Crystal	System	Functional	Remark	Isotropic ⁷³Ge hyperfine constant [MHz]	b(⁷³Ge) (hyperfine tensor with A∥ = a + 2b) [MHz]
Ge	substitutional Fe dopant, at the measured lattice, charge -2, spin 2, about D2d symmetry, nucleus: Ge with 4 Ge at 2.44 to 2.45 Å, 6.18 Å from the atom with the most spin, mean of 8 alike	PBEsol on HSE06 geometries	another electronic state than HSE06's; the isotropic part lacks core polarization	-3.10	-0.17